First-principles data

- bismuth(III) oxide (P21/c), sulfur substituting for oxygen, on the 4e position, fractional coordinates 0.07, 0.13, 0.82: r²SCAN with HSE06 band edges (remark: further charges may be stable) zero-phonon line for electron capture in charge state +2 2.18 eV, lattice reorganization energy λ (e⁻ capture, initial q = +2) 1.83 eV, mean phonon energy ħω for electron capture at q = +2 16 meV, Huang–Rhys factor (lower bound) for electron capture in the +2 charge state 116.1, classical barrier for nonradiative electron capture in the +2 charge state 0.02 eV